{"formula": "Au2Pd4YCa", "sg": "#139", "case": "wavelength: 633, thickness: 10", "xc": "r²SCAN, for the best-conducting or the mean polarisation", "energy of the lowest plasmon for the best-conducting or the mean polarisation [eV]": 8.75}
{"formula": "Dy2Sc2S5", "sg": "C2/m", "xc": "r²SCAN, for the best-conducting or the mean polarisation", "energy of the lowest plasmon for the best-conducting or the mean polarisation [eV]": 1.80}